First-principles data

When tetragonal Cs2ZrBr5I (space group I4mm) ((100) biaxial strain, ε_∥ = +1.6%, ε_⊥ = 0) is calculated with SevenNet-l3i5 (machine-learned potential), the E_strained − E_unstrained is 1.251 meV per atom and the average in-plane normal stress (+ tensile, − compressive) is 0.290 GPa.

We ran rVV10 on trigonal HfTi2S6 (space group P-31m) ((0001) biaxial strain, ε = -0.5%) and found that its E_strained − E_unstrained is 0.539 meV per atom and its average in-plane normal stress (+ tensile, − compressive) is -0.843 GPa.

We ran DFT-LDA on Mg2Si (space group Fm-3m) (-1.2% uniaxial strain along [001]) and found that its E_strained − E_unstrained is 1.118 meV per atom and its uniaxial tensile stress (negative in compression) is -1.451 GPa.

When Rb2TiCl4Br2 (space group I4/mmm) (+1.6% biaxial strain in the (001) plane) is calculated with r²SCAN+rVV10, the E_strained − E_unstrained is 1.003 meV per atom and the average in-plane normal stress (+ tensile, − compressive) is 0.344 GPa.